Computed values

- hydroxylated α-cristobalite SiO$_2$(101) (single silanols, 4.9 OH/nm²), reaction O-AlMeCl* + N2O → O-AlCl(OMe)* + N2 (oxidant's insertion; following O-H* + AlMe2Cl → O-AlMeCl* + CH4; the grafted Al is bonded to one O and one OH of the surface), 1.63 nm² cell: transition-state theory on HSE06-D3(BJ)//r2SCAN+rVV10 (remark: not checked against measurements) log10 of the rate constant of crossing the barrier in s⁻¹ (from the adsorbed state, 300 °C) -4.8, log10 of the rate constant of crossing the barrier in s⁻¹ (from the adsorbed state, 400 °C) -2.2
- H/Ge(001)-(2×1), H-covered everywhere but the reaction site, reaction C3H7* → H* + C3H6(g) (β-hydride elimination; the group's β H atom goes to the Ge atom that bore the alkyl) at the two atoms of one dimer (Ge-C3H7 and Ge-H), 2.56 nm² cell: transition-state theory on RPBE//r2SCAN+rVV10 (remark: not checked against measurements) log10 of the rate constant of crossing the barrier in s⁻¹ (300 °C) -11.7, log10 of the rate constant of crossing the barrier in s⁻¹ (400 °C) -7.9, log10 of the rate constant of crossing the barrier in s⁻¹ (500 °C) -5.1